Calculated properties

CdMg$_4$S$_4$Se (I$\bar{4}$m2, tetragonal), -3% biaxial strain in the (110) plane by PBEsol+D3 -> energy relative to the unstrained structure 6.731 meV per atom, mean in-plane stress (negative in compression) -1.605 GPa
MgY$_3$C (Pm$\bar{3}$m, cubic) by PBEsol (remark: without LO-TO splitting) -> highest-frequency Γ mode without LO–TO splitting 246 cm-1
ZnMnSn (P4/nmm, tetragonal) by HSE06 (remark: not the ground state) -> speed of sound (shear waves, polycrystal) 2.200 km/s, Debye temperature from elastic wave velocities 270.2 K
ZnTe, +1% uniaxial strain along [111] by rMS-RPBEl -> energy relative to the unstrained structure 1.044 meV per atom, uniaxial stress (+ tensile, − compressive) 1.037 GPa
MnNi$_5$ (Cmmm, orthorhombic), +2.25% shear strain between [100] and [010] by HSE06 -> magnetic moment per atom 1.33 μ_B/atom
IrCu$_2$ (Immm, orthorhombic) by PBEsol -> formation energy from the elements 0.18 eV/atom
SrCo$_2$Pb$_2$ (I4/mmm, tetragonal), on the lattice of SrCo2Sn2 by r2SCAN -> minimum optical phonon frequency ω$_{min}$ at the Γ point (imaginary modes negative) 57.95 cm-1
Ni$_2$Ga$_2$Ge (C2/m, monoclinic) by r2SCAN -> unit-cell parameter a 6.955 Å, b-axis lattice constant 4.010 Å, c-axis lattice parameter 4.906 Å, density 7.997 g/cm^3, mean nearest-neighbor separation 2.416 Å, mean bond length at the Ge site for 6-fold coordination 2.421 Å
Ta$_2$Li (P2$_1$/m, monoclinic) by HSE06 -> cell volume per atom 18.0 Å^3/atom
SnZnS2 (P-3m1) by PET-MAD-S 1.6 (machine-learned potential) (remark: without LO-TO splitting) -> highest-frequency Γ mode without LO–TO splitting 250 cm-1
Mg$_4$ZnTe$_5$ (R3m, rhombohedral) by PBEsol -> bulk elastic modulus 38 GPa
YRuSi (P$\bar{6}$m2, hexagonal) by BEEF-vdW -> near-Fermi-level density of states (DOS, window half-width ≈ 0.2 eV) 0.865 states/eV per atom, Fermi-surface average of v$_F$ 3.336 10⁵ m/s